Calculated properties

Q: What does DFT (PBEsol) give for Bi substituting for Te in CsTe (space group Pbam) (1 in 16)?
A: The substitution energy is 1.10 eV.

Task: estimate the optPBE-vdW result for an aluminum substitutional on magnesium in güggenite (MgCu2O3) (substituted fraction x = 1/8) (remark: doubtful: it includes the strain energy of another functional's geometry).
Answer: substitution energy -0.91 eV

Task: estimate the DFT (PBEsol) result for Ge substituting for Ga in CrCo2Ga (space group Fm-3m) (1 in 8).
Answer: substitution energy -0.14 eV

Q: What does DFT-LDA give for an iridium substitutional on osmium in CsRb2OsO4 (space group I-4m2, no. 119) (substituted fraction x = 1/4) (remark: doubtful: it includes the strain energy of another functional's geometry)?
A: The substitution energy is 1.36 eV.

Q: What does r²SCAN+SOC give for Ti substituting for Hf (16-fold site) in HfCr3 (space group C2/m) (1 in 9) (remark: doubtful: it includes the strain energy of another functional's geometry)?
A: The substitution energy is 0.04 eV.

Task: estimate the DFT (PBEsol) result for a hydrogen substitutional on oxygen (site 2 of 5) in silica (SiO2) (space group Cmc2_1, no. 36) (substituted fraction x = 1/16).
Answer: substitution energy 6.60 eV

Q: What does r2SCAN meta-GGA give for a sulfur substitutional on tellurium in Cd4Se3Te (space group Amm2, no. 38) (substituted fraction x = 1/4)?
A: The substitution energy is -0.64 eV.

Q: What does HSE06 hybrid DFT give for a tantalum substitutional on titanium (12-fold site) in Ti5Se4 (space group I4/m, no. 87) (substituted fraction x = 1/15)?
A: The substitution energy is 0.36 eV.

Task: estimate the r2SCAN meta-GGA result for a zinc substitutional on nickel in Ir7Ni (space group Fm-3m, no. 225) (substituted fraction x = 1/4) (remark: doubtful).
Answer: substitution energy -0.38 eV

Task: estimate the SCAN result for a titanium substitutional on tin in CdI2-type tin diselenide (substituted fraction x = 1/9) (remark: doubtful: it includes the strain energy of another functional's geometry).
Answer: substitution energy -2.08 eV

Task: estimate the PET-OMat-S (machine-learned potential) result for a bismuth substitutional on germanium (site 1 of 5) in Sn3Si3CGe5 (space group Cm, no. 8) (substituted fraction x = 1/15).
Answer: substitution energy 1.15 eV

Q: What does r²SCAN+SOC give for a strontium substitutional on calcium in CaCuIn2 (space group Cmcm, no. 63) (substituted fraction x = 1/8) (remark: doubtful: it includes the strain energy of another functional's geometry)?
A: The substitution energy is 0.16 eV.